At the optB88-vdW level, Y$_2$CuGa (Fm$\bar{3}$m, #225) shows a DOS within ~0.2 eV of E$_F$ of 0.777 states/eV per atom and a mean magnitude of the group velocity on the Fermi surface of 2.247 10⁵ m/s.
At the r2SCAN level, the (100) surface of MgTaGe (P4/nmm) (11.9 Å film) shows a DOS within ~0.2 eV of E$_F$ of 0.528 states/eV per atom.
At the HSE06+D3 level, PbCdI4 (No. 12) shows a m$_e$* of 0.40 m₀.
According to rVV10, a two-dimensional structure of HfTeSe$_4$ (P2/m, #10) (1 layer) (remark: doubtful) has a m$_e$* of 0.16 m₀.